Cd-doped layered hexagonal ZnO (25% of cation sites, layers held flat), clamped to the wurtzite phase's (0001) plane at +2% biaxial strain, one quasi-random Zn36Cd12O48 cell by r2SCAN+rVV10 -> mean Bader charge on Zn atoms 1.30 e, mean Bader charge on Cd atoms 1.23 e, mean Bader charge on O atoms -1.28 e